## SiGe7 (space group R3, #146)
DFT-LDA results
atomic volume: 20 Å³ per atom

## Sn3Se5S (space group R3, #146), two-dimensional (2D) nanosheet, 1L
PBE+D3(BJ) results
mean distance to the closest neighbouring atom: 2.666 Å
thickness t measured between outermost atomic centres: 3.214 Å
unit-cell parameter a: 6.566 Å

## InGaSSe (space group P-6m2, #187), Mg_In, 1 of 8 replaced
PBE+D3(BJ) results
calculated largest spacing between adjacent energy levels near the Fermi level: 0.358 eV
calculated occupied-unoccupied gap: 0.000 eV

## intermetallic Sn2AuAg4In5 (space group Cm, #8)
r2SCAN meta-GGA results
calculated electronic band gap: 0.0 eV

## (0001) intermetallic MnFe2Ni9 surface (space group P-3m1, #164), 18.2 Å thick layer
DFT (PBEsol) results
surface energy γ: 2.4 J m-2

## PdSeS (space group Pca21, #29)
DFT (PBEsol) results
lowest optical phonon frequency at Γ (imaginary shown as negative): 31.45 cm^-1

## titanium(IV) oxide (space group P3121, #152), N_O, 1 of 18 replaced
r2SCAN meta-GGA results
remark: doubtful: it includes the strain energy of another functional's geometry
energy of substitution: 5.4 eV

## NbW (space group Cmmm), (010) surface, 9.1 Å film
BLYP results
average DOS within approximately ±0.2 eV of the Fermi level: 0.909 states/eV per atom